- low-density amorphous structure of InGaZnO4 at 4.75 grams per cubic centimetre, O atom (bonded to 2 In and 1 Zn; 2.97 Å from the defect) at an O vacancy (charge 0; the missing O was bonded to 2 In and 1 Ga; nearest metals Ga at 1.4 Å, In at 2.0 Å, In at 2.0 Å, Ga at 3.1 Å and Zn at 3.1 Å): DFT-r2SCAN (remark: such values missed their lab check; a learned potential made the glass) quadrupole coupling C_Q of ¹⁷O 4.92 MHz, field-gradient asymmetry η 0.36
- amorphous Ga-Zn oxide (Ga:Zn = 5:1), O atom (bonded to 2 Ga; 2.61 Å from the defect) at interstitial H (charge -1; as H on metal; nearest metals Ga at 1.6 Å, Ga at 1.7 Å, Ga at 2.8 Å, Ga at 3.0 Å and Ga at 3.1 Å): HSE06 on r2SCAN geometries (remark: such values missed their lab check; a learned potential made the glass; usually not the lowest form at this charge) quadrupole coupling C_Q of ¹⁷O 5.00 MHz
- a-Ga-Zn-O (cation ratio Ga:Zn = 1:5), O atom (bonded to 2 Ga and 1 Zn; 3.49 Å from the defect) at interstitial H (charge -1; as H on metal; nearest metals Zn at 1.5 Å, Zn at 2.0 Å, Zn at 2.7 Å, Zn at 2.8 Å and Zn at 3.0 Å): DFT-r2SCAN (remark: such values missed their lab check; a learned potential made the glass; usually not the lowest form at this charge) quadrupole coupling C_Q of ¹⁷O 4.93 MHz, field-gradient asymmetry η 0.55
- In2O3 (amorphous), O atom (bonded to 4 In; 2.62 Å from the defect) at an O vacancy holding one H (charge +1; as H on metal; the missing O was bonded to 4 In; nearest metals In at 2.3 Å, In at 2.4 Å, In at 2.5 Å, In at 2.5 Å and In at 3.0 Å): LAK on r2SCAN geometries (remark: such values missed their lab check; a learned potential made the glass) quadrupole coupling C_Q of ¹⁷O 2.29 MHz
- a-In-Zn-O (cation ratio In:Zn = 5:1), O atom (bonded to 3 In and 1 Zn; 3.91 Å from the defect) at an O vacancy (charge +2; the missing O was bonded to 4 In; nearest metals In at 2.3 Å, In at 2.7 Å, In at 2.7 Å, In at 2.9 Å and In at 3.5 Å): HSE06 on r2SCAN geometries (remark: such values missed their lab check; a learned potential made the glass; includes a lasting rearrangement of the glass) quadrupole coupling C_Q of ¹⁷O 2.57 MHz
- amorphous In-Ga-Zn-O (In:Ga:Zn = 2:3:1), O atom (bonded to 3 In; 3.97 Å from the defect) at an O vacancy with one H 2.9 Å away (charge -1; as H on metal; the missing O was bonded to 1 In and 2 Ga; the metals nearest to the vacant site are Ga at 1.4 Å, Ga at 1.6 Å, In at 2.2 Å, Ga at 2.8 Å and Ga at 3.5 Å): LAK on r2SCAN geometries (remark: such values missed their lab check; a learned potential made the glass; metals trap two of the electrons, and in HSE06 such forms are almost never as stable as charge +1) quadrupole coupling C_Q of ¹⁷O 4.88 MHz
- amorphous In-Ga-Zn-O (In:Ga:Zn = 3:1:1), O atom (bonded to 2 In and 1 Ga; 3.18 Å from the defect) at interstitial H (charge +1; as a hydroxyl; nearest metals Zn at 2.2 Å, In at 2.4 Å, In at 2.6 Å, Ga at 2.6 Å and In at 2.9 Å): LAK on r2SCAN geometries (remark: such values missed their lab check; a learned potential made the glass) quadrupole coupling C_Q of ¹⁷O 5.32 MHz
- amorphous Ga-Zn oxide (Ga:Zn = 1:2), O atom (bonded to 4 Zn; 3.46 Å from the defect) at an O vacancy (charge +2; the missing O was bonded to 3 Zn; nearest metals Zn at 2.1 Å, Zn at 2.7 Å, Zn at 2.7 Å, Ga at 3.2 Å and Zn at 3.3 Å): DFT-r2SCAN (remark: such values missed their lab check; a learned potential made the glass; includes a lasting rearrangement of the glass) quadrupole coupling C_Q of ¹⁷O 5.83 MHz, field-gradient asymmetry η 0.39